Calculated properties

We ran PBEsol on monoclinic Pt7Ni3 (#12) (ferromagnetic) and found that its total magnetic moment per atom is 0.30 μ_B/atom.
We ran PET-OMat-S (machine-learned potential) on tetragonal PuGa (#139) and found that its formation energy from the elements is -0.42 eV atom⁻¹.
When monoclinic Ga5AlN4As2 (#8) is calculated with r2SCAN, the mean atomic volume is 14.4 Å^3/atom.
When cubic CaCoZn3 (#221) (under an applied pressure of 15 GPa) is calculated with MACE-MPA-0 (machine-learned potential), the mean atomic volume is 16.6 Å^3/atom.